DFT results

Calculations on SmNbO4 (samarium orthoniobate) in C2/c with r2SCAN+rVV10 yield a shear modulus of 62 GPa and a Young's modulus of 164 GPa.
With r2SCAN, we obtain for CuScZn in Amm2 a shear modulus of 55 GPa and a Young's modulus of 140 GPa.